Q: What does LDA give for YAuZnAl$_{2}$ (I4mm)?
A: The enthalpy of formation is -0.63 eV atom⁻¹.